- As2Au2Ba [C2/m, no. 12]: DFT-r2SCAN number of electrons in occupied 4p states per As atom 4.0, As 4p-band center vs. E_F (occupied states) -3.10 eV
- Ge3Sr3Zn2 [Cmcm, no. 63]: DFT-r2SCAN intraband plasma frequency 0.96 eV, v_F,rms 4.49 ×10⁵ m/s, ρ_0 × λ 276 ×10⁻¹⁶ Ω m², lowest plasma frequency ω_p 0.60 eV, maximum plasma frequency 1.35 eV, ρλ along the most favorable axis 155 ×10⁻¹⁶ Ω m²
- BaLa2S4 [Cmcm, no. 63]: r2SCAN+rVV10 K/μ 2.36, P-wave velocity V_P 4.55 km/s, transverse sound velocity 2.37 km/s, Debye sound velocity v_D 2.65 km/s, Debye temperature θ_D 256 K, κ_ph,min 0.55 W/m·K
- PdRu4Ti5 [P4/mmm, no. 123]: DFT-r2SCAN intraband plasma frequency 3.65 eV, v_F,rms 3.24 ×10⁵ m/s, ρ_0 × λ 13.9 ×10⁻¹⁶ Ω m², lowest plasma frequency ω_p 3.34 eV, maximum plasma frequency 3.79 eV, ρλ along the most favorable axis 12.4 ×10⁻¹⁶ Ω m²
- SnC2O4 [C2/c]: r2SCAN+rVV10 B_0 21 GPa
- LiHfPtIn [F-43m]: r2SCAN + SOC spin-orbit-induced spin splitting in the valence band 110 meV, conduction-band spin splitting 11 meV, spin-splitting parameter α of the conduction band 0.20 eV Å
- Sm2Mo2O7 [I41/a]: DFT-HSE06 (remark: 4f levels left out) theoretical smallest direct gap 1.37 eV
- Br3Cs2Rb [P-3m1, no. 164]: r2SCAN+rVV10 cell volume per atom 44.6 Å³ per atom
- AuBaSi3Sr [Fmmm, no. 69]: DFT-r2SCAN average atomic basin volume of barium from Bader analysis 26.4 Å³, average atomic basin volume of strontium from Bader analysis 20.1 Å³, average atomic basin volume of gold from Bader analysis 29.8 Å³, average atomic basin volume of silicon from Bader analysis 24.5 Å³
- Zr2Te [C2/m]: DFT-r2SCAN 4d-projected local density of states at the Fermi level per eV per zirconium atom 0.66, 5s-projected local density of states at the Fermi level per eV per tellurium atom 0.007, 5p-projected local density of states at the Fermi level per eV per tellurium atom 0.046
- CuIn3Pt2Y3 [P-62m, no. 189]: DFT-r2SCAN theoretical band gap 0.00 eV
- C15H14ClCuN3O6 [P-1, no. 2]: r2SCAN+rVV10 E_f -0.21 eV/atom
- B2CCo2NY2 [P4mm, no. 99]: DFT-r2SCAN average atomic basin volume of yttrium from Bader analysis 12.8 Å³, average atomic basin volume of cobalt from Bader analysis 11.8 Å³, average atomic basin volume of boron from Bader analysis 6.7 Å³, average atomic basin volume of carbon from Bader analysis 15.8 Å³, average atomic basin volume of nitrogen from Bader analysis 14.2 Å³
- Al4PtSc [Cmcm, no. 63]: DFT-r2SCAN ε″ (interband, 3 eV) 16, ε″ (interband, 5 eV) 7.8
- AgGaSnTe4 [I-4, no. 82]: r2SCAN+rVV10 mean energy of the filled tin 5s states measured from the valence band edge -8.01 eV, number of electrons in occupied 5p states per Sn atom 2.3, number of electrons in occupied 5s states per Te atom 1.8, mean energy of the filled tellurium 5s states measured from the valence band edge -11.03 eV, number of electrons in occupied 5p states per Te atom 4.3, mean energy of the filled tellurium 5p states measured from the valence band edge -2.46 eV
- AsCdGeP [I212121, no. 24]: DFT-r2SCAN r2SCAN-calculated gap in the absence of spin-orbit effects 0.67 eV
- Sr2Au5Ga3 [P-4m2]: DFT-r2SCAN C_abs/V of a small sphere in water (400–700 nm) 25 μm²/μm³, C_abs/V of a small sphere in water (700–1350 nm) 4.8 μm²/μm³
- CaLiO9P3 [P-1, no. 2]: DFT-r2SCAN hole effective mass at 17° from the b axis 5.5 m0, hole effective mass at 23° from the normal to the bc plane 9.1 m0, m_h* (16° from c*) 30 m0
- ScIr2 [P63/mmc]: DFT-r2SCAN lightness (L*) 85, CIELAB a* 1, CIE b* 2, C* value in CIELAB color space 2
- La3MgY [C2/m, no. 12]: DFT-r2SCAN stiffness coefficient c44 27.9 GPa, stiffness coefficient c55 21.9 GPa, stiffness coefficient c66 22.7 GPa, stiffness coefficient c15 -5.4 GPa, stiffness coefficient c25 -1.4 GPa, stiffness coefficient c35 7.0 GPa
- IrMnZn2 [Fm-3m, no. 225]: DFT-r2SCAN average atomic basin volume of manganese from Bader analysis 11.2 Å³, average atomic basin volume of iridium from Bader analysis 20.7 Å³, average atomic basin volume of zinc from Bader analysis 11.4 Å³
- LuNb3O24P6 [R3, no. 146]: r2SCAN shifted to the HSE06 gap ordinary refractive index at 589 nm 1.81, index of refraction along c at a wavelength of 589 nm 1.80
- Ag2La3N [Cmmm, no. 65]: DFT-r2SCAN mean Bader charge on lanthanum atoms 1.24 e, mean Bader charge on silver atoms -0.95 e, mean Bader charge on nitrogen atoms -1.82 e
- La2O6ZnZr [R-3, no. 148]: r2SCAN shifted to the HSE06 gap n_∞ 2.06, ε_∞ 4.23, RI at 589 nm 2.09, optical birefringence (λ → ∞) 0.091, double refraction for 589 nm light 0.095, constringence 42
- FO2SeTl [P21/m, no. 11]: DFT-HSE06 theoretical band gap 3.75 eV
- ZnB2C8N8 [P-3m1]: r2SCAN+rVV10 stiffness coefficient c11 44.6 GPa, stiffness coefficient c12 24.7 GPa, stiffness coefficient c13 8.9 GPa, stiffness coefficient c33 31.3 GPa, stiffness coefficient c44 5.9 GPa, stiffness coefficient c14 -3.1 GPa
- C10H8CaCuO11 [C2/c, no. 15]: r2SCAN+rVV10 m_h* (16° from a) 3.7 m0, m_h* (16° from c*) 25 m0
- CuLa2S4 [P21/c, no. 14]: DFT-r2SCAN energy spacing of the two uppermost valence bands 0.09 eV
- Ag2Mg3Zn [Cmmm, no. 65]: DFT-r2SCAN ε″ (interband, 0.5 eV) 43, ε″ (interband, 0.75 eV) 35, ε″ (interband, 1 eV) 24, ε″ (interband, 1.25 eV) 26, ε″ (interband, 1.5 eV) 36, ε″ (interband, 2 eV) 17
- Ga8Ir3Sr3 [Immm, no. 71]: DFT-r2SCAN mean Bader charge on strontium atoms 1.33 e, mean Bader charge on iridium atoms -1.13 e, mean Bader charge on gallium atoms -0.08 e
- PdSnAs [F-43m]: DFT-r2SCAN density of electronic states at ε_F 0.58 per eV per atom
- C2Cr4GeZn [P-6m2, no. 187]: DFT-r2SCAN density of electronic states at ε_F 0.44 per eV per atom